DFT results

CoCu2Nb [P4/mmm, No. 123] by SCAN+rVV10 → calculated E_g 0.00 eV
RhCoNi2Pt2 [Cm] by DFT (PBEsol) → cell volume per atom 12.7 A^3/atom
Fe2Si [P-3m1], -1.6% uniaxial strain along [0001] by SevenNet-l3i5 (machine-learned potential) → cell volume per atom 10.7 A^3/atom
GeIrV [P-42m, No. 111], keeping the TaIrGe lattice by PET-OMat-S (machine-learned potential) → bulk elastic modulus 104 GPa
CuSnSr [P6_3/mmc, No. 194] by vdW-DF-C09 (remark: doubtful: it relaxed to a cell whose proportions differ from the given one's by over 8%) → lowest zone-center optical phonon frequency (negative if imaginary) 69.31 cm-1
BiCu3Te4 [P-43m, No. 215] by r2SCAN-L → D(E) averaged from about 0.2 eV below to about 0.2 eV above E_F 0.651 states/eV per atom
Cd2InO6Ta [R3, No. 146] by r2SCAN meta-GGA → cell volume per atom 12.6 A^3/atom
Ti2Ag [Fmmm] by HISS → D(E) averaged from about 0.4 eV below to about 0.4 eV above E_F 0.400 states/eV per atom
Ga2Hf3 [P4/mbm, No. 127], +2% isotropic strain within the (001) plane by r2SCAN+SOC → cell volume per atom 19.1 A^3/atom
SnTi2 [P6_3/mmc, No. 194] by WC → C44 52.66 GPa, Poisson's ratio (Hill) 0.287, longitudinal acoustic velocity (polycrystalline average) 5.629 km s⁻¹, polycrystalline transverse sound velocity 3.078 km s⁻¹, Debye temperature (elastic) 390.4 K
As2Se5Sn2 [P3m1, No. 156] by rev-vdW-DF2 → cell volume per atom 25.0 A^3/atom
Br8CdCu4Hg [Amm2, No. 38] by r2SCAN+D3(BJ) → effective mass of electrons 0.27 m₀
C6F4I2 [P2_1/c, No. 14], +1% isotropic strain within the (001) plane by HSE06+D3 → maximum distance from F to its first-shell neighbors 1.338 Å
Y3Sc3P2As3Sb [Cm] by HSE12s → D(E) averaged from about 0.4 eV below to about 0.4 eV above E_F 0.087 states/eV per atom
CNTaW [P3m1, No. 156] by PET-MAD-S 1.6 (machine-learned potential) (remark: doubtful: it relaxed to a cell whose proportions differ from the given one's by over 8%) → bulk elastic modulus 318 GPa
Cd3Se2Sn2Te3 [C2/m, No. 12], +1.5% isotropic strain within the (001) plane by WC → D(E) averaged from about 0.2 eV below to about 0.2 eV above E_F 0.110 states/eV per atom